When unstrained BN (phase not stated) is measured, the band gap is 5.9 eV (298 K). When w-BN (P63mc) (-0.8% biaxial strain in the (10-10) plane) is calculated with non-SCC DFTB (tight binding), the calculated electronic band gap is 8.77 eV.